DFT results

[MACE-MPA-0 (machine-learned potential)] titanium indium oxide (TiInO3) [R3c, No. 161] (remark: doubtful: the cell and its end members may not have kept one structure): energy relative to the composition-weighted average of Ti2O3 and In2O3 in their R-3c forms = 54.82 meV/atom
[DFT-PBE] WHfCN [P3m1, No. 156], neutral C on the N site (C_N), 36-atom supercell: density of electronic states g(E) within roughly 0.4 eV on either side of the Fermi level = 0.405 states/eV per atom